Calculated properties

r²SCAN+U, by a search for non-collinear orders gives Li4Fe7O12 (P21) a net moment with spins free to turn of 0.00 μB per formula unit.

r²SCAN+rVV10 gives rhombohedral GeI$_3$ (#148) a volume of 42.3 Å³ per atom.